{"compound": "InGaZnO4 in the amorphous phase", "system": "Zn atom (bonded to 4 O; 3.93 Å from the defect) at an O vacancy holding one H (charge -1; as H on metal; the missing O was bonded to 3 In and 1 Ga; nearest metals In at 2.1 Å, In at 2.3 Å, Ga at 2.4 Å, In at 2.6 Å and Ga at 3.7 Å)", "method": "LAK on r2SCAN geometries", "remark": "such values missed their lab check; a learned potential made the glass; metals trap two of the electrons, and in HSE06 such forms are almost never as stable as charge +1", "C_Q (e²qQ/h) of ⁶⁷Zn [MHz]": -18.1}